First-principles data

We ran r2SCAN+rVV10 on rock-salt KH(100) on top of orthorhombic BaNb2O6(021) and found that its work of separation is 0.390 J/m², its shortest distance across is 2.60 Å and its interface dipole is -0.518 eV.

When cubic In2O3(100) on top of orthorhombic CaSO4(010) is calculated with r2SCAN+rVV10, the work of separation is 0.920 J/m², the shortest distance across is 2.06 Å and the interface dipole is 0.202 eV.